Calculated properties

An aluminum interstitial in alpha-Al2O3 (net spin 1 μB at charge 0 and 0 μB at charge -1, in a metastable form at charge 0) was studied in DD-r2SCAN (remark: such barriers missed their lab check, and real ones can be far lower), where its Marcus barrier for conduction-band electron capture by the 0 charge state equals 0.01 eV.
Within DD-r2SCAN, Ge on Si's site next to Se on Si's site in diamond cubic Si (Fd-3m) (net spin 1 μB at charge +1 and 0 μB at charge 0) (remark: such barriers missed their lab check, and real ones can be far lower) is found to have a Marcus barrier for conduction-band electron capture by the +1 charge state of 0.85 eV.